{"formula": "InGa3N2Sb2", "sg": "R3m", "case": "(11-20) surface, 7.6 Å film", "xc": "HSE06", "electron affinity [eV]": 4.4}
{"formula": "ordered Hg0.5Zn0.5S", "case": "slab cut parallel to the (110) plane, about 8 Å thick (on the ordered crystal's own axes), with Se for the outermost S", "xc": "HSE06", "electron affinity [eV]": 3.9}
{"formula": "beta-CsBiS2(001) surface", "case": "10.8 Å film", "xc": "HSE12s", "electron affinity [eV]": 2.3}
{"formula": "Mo2Se3Te", "sg": "C2/m", "case": "sheet, 1 layer", "xc": "HISS+SOC", "remark": "doubtful", "electron affinity [eV]": 4.0}
{"formula": "YScSb2", "case": "slab cut parallel to the (001) plane, about 8 Å thick ({110} on the underlying cubic axes), with As for the outermost Sb", "xc": "HSEsol", "electron affinity [eV]": 3.4}
{"formula": "stishovite (silicon(IV) oxide)", "sg": "P42/mnm", "case": "(100) facet, 4.2 Å film", "xc": "revTPSS", "electron affinity [eV]": 3.9, "measured": "SiO2 (phase not stated): electron affinity 0.9 eV"}
{"formula": "CdSnO2(110) surface", "sg": "P21/m", "case": "8.3 Å film", "xc": "WC", "electron affinity [eV]": 3.7}
{"formula": "silver monochloride (AgCl)", "sg": "P42/mnm", "case": "(100) facet, 10.6 Å film", "xc": "PBEsol", "electron affinity [eV]": 4.8, "measured": "AgCl (Fm-3m): electron affinity 3 eV"}
{"formula": "PbTe2(100) surface", "sg": "I4/mcm", "case": "13.8 Å film", "xc": "r2SCAN", "electron affinity [eV]": 4.6}
{"formula": "ordered Sn0.5Ge0.5Se2", "sg": "P2/m", "case": "ultrathin sheet, 2 layers", "xc": "r2SCAN+D3(BJ)", "electron affinity [eV]": 5.7}
{"formula": "BaAgBi", "sg": "P-6m2", "case": "(11-20) surface, 9.7 Å film", "xc": "HSE06", "electron affinity [eV]": 3.0}
{"formula": "MgVO3", "sg": "Cmcm", "case": "(110) surface, 4.7 Å film", "xc": "r2SCAN", "electron affinity [eV]": 3.1}